First-principles data

| formula | space group | functional | result |
|---|---|---|---|
| BeCN2 | Pmma, no. 51 | hybrid DFT (HSE06) | theoretical least direct gap 4.10 eV |
| Re3Si4Te3 | Im-3m, no. 229 | r2SCAN+rVV10 | net moment 0.0 μB per atom |